crystal & case & method & remark & energy of the transition state relative to the neutral passivated site alone and a hole at the valence edge of GaAs [eV] \\
\hline
dangling-bond center Ga2Al≡As• near the interface between Al$_2$O$_3$ and an As-terminated GaAs(001) substrate & 1.0 Å into the GaAs from interface 2, the lower As-terminated (001) face of GaAs against Al2O3, total charge +1, reaction: among the atoms of As-H, a step that breaks As-H and forms As-H and As-As & HSE06 & one path at one site in one model; a more direct path may be much lower; not checked against measurements & 0.92 \\